First-principles data

With HISS, we obtain for (V_O + N) near the interface of In0.5Ga0.5As(110) with overlying Al2O3 (at a depth of 0.3 Å in a-Al2O3 from interface 1, its boundary with the upper In0.5Ga0.5As(110) surface) (remark: one site in one model; one charge is only metastable; includes a wider rearrangement of the stack; the same calculation in HSE06 missed its lab check) a thermodynamic charge transition level ε(+2/+1) referenced to the In0.5Ga0.5As valence band maximum of -1.05 eV and a thermodynamic charge transition level ε(+1/0) referenced to the In0.5Ga0.5As valence band maximum of -0.15 eV.